First-principles data

compound	method	remark	migration barrier (along [1-10]) [eV]	migration barrier (along [22-1]) [eV]	migration barrier in the easiest direction minus the bulk's [eV]
diffusion of the pair of substitutional Mg and a vacancy on Si sites along the (114)[1-10] symmetric tilt grain boundary in C11b MoSi2	PBEsol	not checked against measurements	2.60	4.85	1.76